Formula	Symmetry	System	Functional	Calculated bandgap [eV]
tetragonal InAlSb<sub>2</sub> (indium aluminum antimonide)	P-4m2	-1.6% isotropic strain within the (001) plane	HSE	1.20